Simulation summary

Q: What does DFT (r2SCAN+U) give for V3MoO6 [R3] (start: r²SCAN+U)?
A: The Eg (r2SCAN+U starting point of G0W0) is 0.72 eV.

Task: estimate the DFT (r2SCAN+U) result for TlCrO3 [Pnma] (start: r²SCAN+U).
Answer: Eg (r2SCAN+U starting point of G0W0) 0.44 eV